Calculated properties

Cr2GaKO8 (space group No. 12) was studied in r2SCAN, where its theoretical band gap equals 2.63 eV.
BeCo3P2 (space group No. 19) was studied in r2SCAN, where its theoretical band gap equals 0.00 eV.
Within r2SCAN, BaCsBr3 (space group No. 62) is found to have a theoretical band gap of 4.88 eV.
Na4Ag3Cl7 (space group R-3m) was studied in DD-RSH-CAM with spin-orbit coupling, where its theoretical band gap equals 5.15 eV.
Within DD-r2SCANH with spin-orbit coupling, AlBaBO4 (space group No. 161) is found to have a theoretical band gap of 7.92 eV.
Within HSE06, indium(III) telluride (space group No. 14) is found to have a theoretical band gap of 1.54 eV. In the lab, In2Te3 (α, F-43m) shows a band gap of 1.1 eV (298 K).
LaPd2Al2 (space group P4/nmm) was studied in r2SCAN, where its theoretical band gap equals 0.00 eV.
Bi2Si2O7 (space group No. 2) was studied in HSE06, where its theoretical band gap equals 4.84 eV.
Within r2SCAN, CaYIr4Ge4 (space group P4/mmm) is found to have a theoretical band gap of 0.00 eV.
Within r2SCAN+rVV10, ZnCuPS4 (space group No. 82) is found to have a theoretical band gap of 2.26 eV.
NbTa2N (space group No. 20) was studied in r2SCAN, where its theoretical band gap equals 0.00 eV.
Within HSE06, ZrRhTlS4 (space group No. 15) is found to have a theoretical band gap of 1.45 eV.